{"formula": "nickel cobalt iron selenide NiCo2FeSe4", "sg": "I-4", "xc": "DFT (r2SCAN)", "density [g/cm³]": 5.50, "energy above competing phases [meV/atom]": 78, "cohesive energy [eV/atom]": 3.89, "states at Fermi level [per eV per atom]": 0.46}
{"formula": "Hf2TaAs2Te2", "sg": "R-3m", "xc": "r²SCAN+rVV10", "density [g/cm³]": 9.39, "energy above competing phases [meV/atom]": 133, "cohesive energy [eV/atom]": 5.51, "states at Fermi level [per eV per atom]": 0.63}